DFT results

Calculations on NaErSi2O6 (C2/c) with r²SCAN yield a Si–O nearest-neighbor distance of 1.59 Å, an Er–O nearest-neighbor distance of 2.13 Å and a Na–O nearest-neighbor distance of 2.37 Å.

With r2SCAN+rVV10, we obtain for RbHgPuS3 (Cmcm) a Hg–S nearest-neighbor distance of 2.46 Å, a Pu–S nearest-neighbor distance of 2.83 Å and a Rb–S nearest-neighbor distance of 3.31 Å.

With r2SCAN+rVV10, we obtain for Ba2AgP (R-3m) a Ba–P nearest-neighbor distance of 3.18 Å and a Ba–Ag nearest-neighbor distance of 3.54 Å.

With r²SCAN, we obtain for YMgNi2In4 (Amm2) a Ni–In nearest-neighbor distance of 2.63 Å, a Mg–Ni nearest-neighbor distance of 2.76 Å and an Y–Ni nearest-neighbor distance of 2.84 Å.

With r²SCAN, we obtain for ScAg5 (P-62m) a nearest-neighbour Ag–Ag distance of 2.90 Å and a Sc–Ag nearest-neighbor distance of 2.92 Å.

Calculations on Pm2GaSbO7 (Imma) with r²SCAN yield a Sb–O nearest-neighbor distance of 1.98 Å, a Ga–O nearest-neighbor distance of 2.00 Å and a Pm–O nearest-neighbor distance of 2.23 Å.

With r²SCAN, we obtain for NiZnBi (P21/m) a Ni–Zn nearest-neighbor distance of 2.49 Å and a Ni–Bi nearest-neighbor distance of 2.69 Å.

Calculations on C22H32CdN12O10 (P-1) with r2SCAN+rVV10 yield an O–H nearest-neighbor distance of 0.98 Å, a C–H nearest-neighbor distance of 1.08 Å, a C–O nearest-neighbor distance of 1.23 Å, a nearest-neighbour N–N distance of 1.31 Å, a C–N nearest-neighbor distance of 1.33 Å and a nearest-neighbour C–C distance of 1.38 Å.

Calculations on Sr4Ca3Au2 (C2/m) with r²SCAN yield a Ca–Au nearest-neighbor distance of 3.01 Å, a Sr–Au nearest-neighbor distance of 3.20 Å and a Sr–Ca nearest-neighbor distance of 3.85 Å.

Calculations on monoclinic SiP2O7 with r²SCAN yield a P–O nearest-neighbor distance of 1.50 Å and a Si–O nearest-neighbor distance of 1.74 Å.

With r²SCAN, we obtain for Na2AgPdO4 (P2/m) a Pd–O nearest-neighbor distance of 2.02 Å, an Ag–O nearest-neighbor distance of 2.14 Å and a Na–O nearest-neighbor distance of 2.33 Å.

Calculations on K2LaAcO4 (P2/m) with r²SCAN yield a La–O nearest-neighbor distance of 2.47 Å, an Ac–O nearest-neighbor distance of 2.53 Å and a K–O nearest-neighbor distance of 2.87 Å.